Formula & Symmetry & Case & Method & Result \\
\hline
Fe$_{2}$Co$_{3}$PtNi$_{6}$ & #6 & ε$_{biax}$ = +2% in the (010) plane, all other strains zero & SevenNet-0 (machine-learned potential) & E$_{strain}$ 11.78 meV per atom; mean in-plane stress (negative in compression) 7.934 GPa \\
ordered SnS$_{0.6}$Se$_{1.4}$ & #8 & +1.6% biaxial strain parallel to (010) & PBE+D3(BJ) & E$_{strain}$ 2.794 meV per atom; mean in-plane stress (negative in compression) 1.133 GPa \\
PbSn$_{4}$Te$_{5}$ & #139 & +3% biaxial strain parallel to (100) & LDA & E$_{strain}$ 16.43 meV per atom; mean in-plane stress (negative in compression) 2.666 GPa \\
ferroelectric orthorhombic zirconia & - & uniaxial strain ∥ [100]: +1.2% & MACE-MPA-0 (machine-learned potential) & E$_{strain}$ 1.368 meV per atom; uniaxial normal stress (compression negative) 3.029 GPa \\
Cu$_{2}$CdSnO$_{4}$ & #164 & +1.6% biaxial strain parallel to (11-20) & LDA & E$_{strain}$ 4.252 meV per atom; mean in-plane stress (negative in compression) 3.186 GPa \\
Ga₃TeSeS & - & nanosheet, in-plane strain: +0.75%, biaxial & r²SCAN & E$_{strain}$ 0.908 meV per atom; mean in-plane stress (σ$_{xx}$ + σ$_{yy}$)/2 (negative in compression) 0.708 N/m; hole effective mass m$_{h}$* harmonically averaged over directions 2.821 m0 \\
GeSb$_{2}$Te$_{4}$ (GST124) & #160 & +5.4% shear, axes [1-100] and [11-20] & rev-vdW-DF2 & E$_{strain}$ 8.026 meV per atom; shear stress 1.471 GPa \\
NiAlF$_{5}$ & #12 & -1.6% biaxial strain parallel to (001) & CHGNet 0.3.0 (machine-learned potential) & E$_{strain}$ 4.396 meV per atom; mean in-plane stress (negative in compression) -4.009 GPa \\
GaB4N5 & R3m & +2% biaxial strain in the (10-10) plane & GFN1-xTB (tight binding) & E$_{strain}$ 11.22 meV per atom; mean in-plane stress (negative in compression) 12.33 GPa \\
ordered Mg$_{0.5}$Cd$_{0.5}$S & #160 & +3% biaxial strain parallel to (10-10) & MACE-MPA-0 (machine-learned potential) & E$_{strain}$ 10.14 meV per atom; mean in-plane stress (negative in compression) 2.205 GPa \\
Cd₂AlNbS₆ & No. 146 & ε_biax = -0.75% in the (112̄0) plane & MACE-MPA-0 (machine-learned potential) & E$_{strain}$ 0.569 meV per atom; mean in-plane stress (negative in compression) -0.623 GPa \\
ordered Ba$_{0.5}$Sr$_{0.5}$TiO$_{3}$ & #38 & ε$_{biax}$ = +2.4% in the (001) plane, all other strains zero & r²SCAN & E$_{strain}$ 16.41 meV per atom; mean in-plane stress (negative in compression) 8.233 GPa \\
ordered Ga$_{0.5}$Al$_{0.5}$P & #160 & -0.75% biaxial strain parallel to (11-20) & GFN1-xTB (tight binding) & E$_{strain}$ 1.073 meV per atom; mean in-plane stress (negative in compression) -1.069 GPa \\
Nb$_{2}$Ti$_{2}$CN$_{3}$ & #65 & uniaxial strain ∥ [001]: -1.5% & PET-OMat-S (machine-learned potential) & E$_{strain}$ 2.729 meV per atom; uniaxial normal stress (compression negative) -5.645 GPa \\
Pd$_{5}$InAs & #123 & ε$_{biax}$ = +3% in the (001) plane, all other strains zero & PET-MAD-S 1.6 (machine-learned potential) & E$_{strain}$ 25.51 meV per atom; mean in-plane stress (negative in compression) 7.758 GPa \\
Cs$_{2}$AgBiBr$_{6}$ (cesium silver bismuth bromide) & #123 & uniaxial strain ∥ [100]: +1.5% & PBEsol & E$_{strain}$ 0.912 meV per atom; uniaxial normal stress (compression negative) 0.557 GPa \\